{"compound": "rhombohedral InBPSb", "space_group": "R3m", "method": "r2SCAN", "softest optical mode frequency at q = 0 (negative if unstable) [cm-1]": 68.34}
{"compound": "monoclinic GeSi2O6", "space_group": "C2", "system": "under uniaxial strain of -1% in the [001] direction", "method": "PBE", "softest optical mode frequency at q = 0 (negative if unstable) [cm-1]": 114.5}
{"compound": "SnO", "system": "2D slab, in-plane εxx = εyy = +1%", "method": "PBEsol", "softest optical mode frequency at q = 0 (negative if unstable) [cm-1]": 107.5}
{"compound": "monoclinic ZrMo5N6", "space_group": "C2/m", "method": "PET-OMAD-S (machine-learned potential)", "softest optical mode frequency at q = 0 (negative if unstable) [cm-1]": 142.0}